Computed values

crystal, symmetry, system, functional, remark, result
cubic Y2O3, "Ia-3, #206", "Ca–Si defect pair (CaY–SiY), minimum-energy configuration at every charge state", HSE06, the supercell may bias an open shell's anisotropy; not checked against measurements, "biaxial strain coefficient of the defect formation energy ((001) plane, tensile positive), lowest value over all orientations, charge state +1, Fermi energy at the valence-band edge 43 meV/%; biaxial strain coefficient of the defect formation energy ((001) plane, tensile positive), highest value over all orientations, charge state +1, Fermi energy at the valence-band edge 110 meV/%; lowest slope of formation energy vs. tensile strain among defect orientations, uniaxial stress along [110], charge +1, Fermi level at the valence band maximum 8 meV/%; strain coefficient of the formation energy (tension positive) for uniaxial loading along [110] with free lateral relaxation, most positive over orientations, charge +1, Fermi level at EV 62 meV/%"
ordered Hf0.5Zr0.5O2, "Pc, #7", "Al–Ti defect pair (AlZr–TiHf), ordered alloy, lowest-energy configuration for each charge state", r2SCAN, the supercell may bias an open shell's anisotropy; not checked against measurements, "slope of defect formation energy vs. (001) biaxial tensile strain, charge state -2, Fermi level at VBM 30 meV/%; dE_f/dε (uniaxial stress ∥ [100], tensile ε > 0, q = -2, EF = E_VBM) -10 meV/%"
rutile SnO2, "P42/mnm, #136", "Ga–In defect pair (GaSn–InSn), minimum-energy configuration at every charge state", DD-r2SCAN, the supercell may bias an open shell's anisotropy; not checked against measurements, "slope of defect formation energy vs. (001) biaxial tensile strain, charge state -1, Fermi level at VBM -44 meV/%; dE_f/dε (uniaxial stress ∥ [100], tensile ε > 0, q = -1, EF = E_VBM) -9 meV/%"
monoclinic ZrO2, P21/c, "Mg on Zr's site next to Y on Zr's site, in its lowest form at each charge", HSE06, the supercell may bias an open shell's anisotropy; not checked against measurements, "dE_f/dε for biaxial strain in the (001) plane, tension positive, q = 0 -87 meV/%; strain coefficient of the formation energy for uniaxial stress along [100], tension positive, charge state q = 0 -67 meV/%"
MgO, -, "N–Na defect pair (NO–NaMg), minimum-energy configuration at every charge state", HSE06, the supercell may bias an open shell's anisotropy; not checked against measurements, "minimum dE_f/dε over defect orientations for biaxial tensile strain in the (001) plane, charge state 0 -126 meV/%; upper bound over defect orientations of the formation energy change per unit tensile biaxial strain in the (001) plane, defect charge 0 -113 meV/%; strain derivative of the defect formation energy for uniaxial stress along [110] (tensile strain positive), charge state 0, minimum over defect orientations -96 meV/%; dE_f/dε for uniaxial stress ∥ [110] (ε > 0 in tension, q = 0, max. over orientations) -24 meV/%"
α-quartz SiO2, P3221, "Al on Si's site next to C on Si's site, in its lowest form at each charge", r2SCAN, the supercell may bias an open shell's anisotropy; not checked against measurements, "dE_f/dε for biaxial strain in the (001) plane, tension positive, q = 0 -19 meV/%; strain derivative of the defect formation energy for uniaxial stress along [100] (tensile strain positive), charge state 0, minimum over defect orientations -28 meV/%; dE_f/dε for uniaxial stress ∥ [100] (ε > 0 in tension, q = 0, max. over orientations) 29 meV/%"
monoclinic HfO2, "P21/c, #14", "La–Sn defect pair (LaHf–SnHf), minimum-energy configuration at every charge state", DD-r2SCAN, the supercell may bias an open shell's anisotropy; not checked against measurements, "dE_f/dε for biaxial strain in the (001) plane, tension positive, q = 0 -206 meV/%; strain coefficient of the formation energy for uniaxial stress along [100], tension positive, charge state q = 0 -63 meV/%"
monoclinic Ga2O3, -, "Zn–Li defect pair (Zn_Ga–Li_i), minimum-energy configuration at every charge state", DD-r2SCAN, the supercell may bias an open shell's anisotropy; not checked against measurements, "slope of defect formation energy vs. (001) biaxial tensile strain, charge state +1, Fermi level at VBM -246 meV/%; dE_f/dε (uniaxial stress ∥ [100], tensile ε > 0, q = +1, EF = E_VBM) -145 meV/%"